First-principles data

Calculations on an atomically thin sheet of chromium oxybromide (CrOBr) with r2SCAN meta-GGA yield a lowest zone-center optical phonon frequency (negative if imaginary) of 57.18 1/cm.

Calculations on ordered Ge0.125Si0.875 (P-43m, no. 215) (-3.6% isotropic strain within the (001) plane) with DFT (PBE) yield a lowest zone-center optical phonon frequency (negative if imaginary) of 98.95 1/cm.

With DFT (PBEsol), we obtain for ordered Si0.25Ge0.75 (P3m1, no. 156) a lowest zone-center optical phonon frequency (negative if imaginary) of 53.29 1/cm.

With optB86b-vdW, we obtain for B1 lead sulfide (+1.5% (001) biaxial strain, out-of-plane dimension fixed) a lowest zone-center optical phonon frequency (negative if imaginary) of 35.23 1/cm.

Calculations on SnHfSiO6 (P2, no. 3) with SevenNet-l3i5 (machine-learned potential) yield a lowest zone-center optical phonon frequency (negative if imaginary) of -75.27 1/cm.

Calculations on PtAl7 (Pmmm, no. 47) with EAM (force field) yield a lowest zone-center optical phonon frequency (negative if imaginary) of 62.30 1/cm.

Calculations on Sr3Zr3In2C2 (P-4m2, no. 115) with PET-OMat-S (machine-learned potential) yield a lowest zone-center optical phonon frequency (negative if imaginary) of -306.8 1/cm.

Calculations on Hf3V5N8 (Pmm2) with PET-OMat-S (machine-learned potential) yield a lowest zone-center optical phonon frequency (negative if imaginary) of 89.69 1/cm.

With r2SCAN meta-GGA, we obtain for niobium pentoxide (Nb2O5) (Pbam, no. 55) a lowest zone-center optical phonon frequency (negative if imaginary) of 39.90 1/cm, an average high-frequency dielectric constant of 4.077 and a long-wavelength index of refraction (isotropic average) of 2.019. Measurements on Nb2O5 (B, C2/c) find a refractive index of 2.64 (at 632.8 nm).

With DFT (PBE), we obtain for Cd3S2Se (P3m1, no. 156) (-1% isotropic strain within the (0001) plane) a lowest zone-center optical phonon frequency (negative if imaginary) of 34.18 1/cm.

With PBE+D3, we obtain for MgCdZnO3 (P3m1, no. 156) a lowest zone-center optical phonon frequency (negative if imaginary) of 49.24 1/cm.

With r2SCAN meta-GGA, we obtain for YScSi2O7 (C2, no. 5) (+2.4% isotropic strain within the (001) plane) a lowest zone-center optical phonon frequency (negative if imaginary) of 115.0 1/cm, an average high-frequency dielectric constant of 3.223 and a long-wavelength index of refraction (isotropic average) of 1.795.